DFT results

Task: estimate the r²SCAN result for Mg2TiRh4In (space group P4/mmm).
Answer: computed E_gap 0.00 eV

Q: What does HSE06 give for C32H30Mn2N2O10 (space group P-1)?
A: The computed E_gap is 2.62 eV.